Crystal; System; Theory; Remark; Result
amorphous-phase InGaZnO₄; "O atom (bonded to 2 In and 2 Zn; 2.82 Å from the defect) at an O vacancy (charge 0; the missing O was bonded to 3 In and 1 Ga; nearest metals Ga at 1.4 Å, In at 1.9 Å, In at 2.2 Å, In at 2.6 Å and Ga at 3.4 Å)"; HSE06 on r2SCAN geometries; "such values missed their lab check; a learned potential made the glass"; quadrupole coupling C_Q of ¹⁷O 3.44 MHz
bilayer 3R-WSe₂ with stacking sequence AbA-BcB from bottom to top; ε_xx = ε_yy = -2%, atomic planes listed from the bottom, A/B/C for anions and a/b/c for cations; r2SCAN+rVV10; not checked against measurements; "interlayer spacing between the facing atomic planes 3.315 Å; electrostatic potential step (vacuum above minus below) -40.6 mV; interlayer shear mode of rigid layers 13.4 cm-1; interlayer breathing mode of rigid layers 24.3 cm-1; splitting of the top two valence bands at K 46 meV; mean electrostatic potential at the upper layer's atoms minus the lower's -38.8 mV"
tetragonal (P42/nmc) Hf0.5Zr0.5O2 with Tb on 12.5% of the cation sites and compensating vacancies on 3.12% of the O sites; stress-free, one quasi-random Hf14Zr14Tb4O62 cell; HSE06 hybrid DFT; "not checked against measurements; the tetragonal cell is distorted, and is tetragonal only on average; nearer to cubic than to tetragonal; 4f levels left out"; calculated band gap (counting any defect levels) 5.6 eV
Cl-Si(100)(2×1) with one Si-Cl bond on each dimer atom; one impact of a neutral 50 eV Ar atom, incident at 75° from the normal, on a line that passes 0.97 Å from Cl 1.9 Å above the top and 0.70 Å from Cl 1.9 Å above the top, slab at 0 K; r2SCAN molecular dynamics; "not checked against measurements; a longer run might end differently; one trajectory, not a mean"; number of the slab's bonds left broken 0.00
SiCl₂ adsorbed on Si-precovered Rh(211) with 23.4 Si atoms per nm²; A = 1.07 nm²; rev-vdW-DF2; "the surface itself rearranges; the layer rearranges into a lower form than its reference; an adsorbed state may be short-lived; the layer has a lower arrangement that the search missed"; "net Bader charge on the adsorbate -0.19 e; work function change on adsorption 0.25 eV; highest harmonic wavenumber of the adsorbate 504 cm-1"
water-induced Ga–As bond scission in aqueous Ga(OH)₂(H₂O)-AsH₂ (a molecular model of GaAs); pure-water hydrolysis, 6 explicit water molecules added; ωB97M-V/SMD//B3LYP-D4; "this method missed its lab check; in ωB97M-V/SMD it lies below a neighboring minimum, so is no barrier from that side; includes the metal's uptake of water; the metal may hold too few waters"; Gibbs energy of the second transition state relative to the separated reactants (Ga-As breaks, 25 °C) 3.3 kJ/mol
Si(nPr)Cl3 adsorbed on bare Cu2O(111); coverage 0.81 per nm², reacted: split into SiC3H7Cl2 (on Cu and O) and Cl (on Cu), 1 Si-Cl bond opened; rev-vdW-DF2//r2SCAN+rVV10; "not checked against measurements; other products may be lower"; reactive adsorption energy from the gas (negative if exothermic) -2.13 eV
Ge(100)(2×1) with two H atoms per dimer (one on each Ge); etch step (*Ge)2(*GeH)GeH + HBr(g) → (*Ge)2(*GeH)GeBr + H2(g) (HBr replacing H), in-plane cell area of 1.28 nm²; HSE06-D3(BJ)//r2SCAN+rVV10; its k-points omit Γ, so the gap may be too wide; "calculated gap of the thin slab with its surface states (before the step) 1.74 eV; highest occupied level of the slab (before the step, relative to vacuum) -5.11 eV; lowest unoccupied level of the slab (before the step, relative to vacuum) -3.36 eV; calculated gap of the thin slab with its surface states (at the transition state) 1.68 eV; calculated gap of the thin slab with its surface states (after the step, with any gaseous product gone) 1.75 eV; highest occupied level of the slab (after the step, with any gaseous product gone, relative to vacuum) -5.41 eV"